Computed values

Compound	Case	Theory	Remark	⁶⁷Zn C_Q [MHz]	Asymmetry parameter η of the electric field gradient tensor
non-crystalline InGaZnO₄	Zn atom (bonded to 5 O; 3.75 Å from the defect) at interstitial H (charge -1; as a hydroxyl; nearest metals Zn at 2.3 Å, Zn at 2.5 Å, Ga at 2.6 Å, Zn at 2.6 Å and Ga at 2.7 Å)	r2SCAN	such values missed their lab check; a learned potential made the glass; metals trap two of the electrons, and in HSE06 such forms are almost never as stable as charge +1	-14.9	0.62